Simulation summary

Ag2HfBr5Cl (Cm) was studied in r2SCAN+rVV10 (remark: doubtful), where its mean electron mass equals 0.94 m_e. Within DFT-HSE06, BaSrS2O6 (R-3) is found to have a mean electron mass of 1.55 m_e. CdSr₂P₂ (#36) was studied in DFT-PBEsol, where its mean electron mass equals 0.16 m_e. Zn₂Mg₂CdS₂Te₃ (#8) was studied in WC, where its mean electron mass equals 0.13 m_e. Cs₃OI (#221) was studied in WC, where its mean electron mass equals 0.31 m_e. FeSr₂H₆ (#225) was studied in DFT (LDA), where its mean electron mass equals 1.06 m_e. Within DFT-PBEsol, RbCsI₂ (#123) is found to have a mean electron mass of 0.27 m_e. Within LAK, ScAsO₄ (#65) is found to have a mean electron mass of 0.37 m_e. PbGeSi2O8 (Immm) was studied in DFT-r2SCAN, where its mean electron mass equals 0.28 m_e. Within DFT-PBEsol, InLi₅O₄ (#10) is found to have a mean electron mass of 0.50 m_e. Ga2InAsS3 (Cm) was studied in DFT-PBEsol, where its mean electron mass equals 0.13 m_e. V₂CuLiMg₂O₈ (#38) was studied in DFT-PBEsol, where its mean electron mass equals 3.78 m_e.